First-principles data

crystal  system  theory  remark  Ti 2p3/2 core-level shift with respect to the substrate line [eV]
chlorinated rutile TiO2(110), with 2.6 terminal Cl and 2.6 bridging Cl per nm²  surface Ti atom (bonded to 5 O, and to S of the adsorbate; 2.6 Å below the adsorbate-free surface's top heavy atom) beside intact adsorbed EtSH, at a coverage of 0.87/nm²  HSE06 ΔSCF on r²SCAN+rVV10 geometries  its lab check passed, but had no case like this; the substrate's Ti line converged slowly; less sure, as electrons probably drifted into a level that the hole pulls down; less sure for a transition metal in a compound  -0.21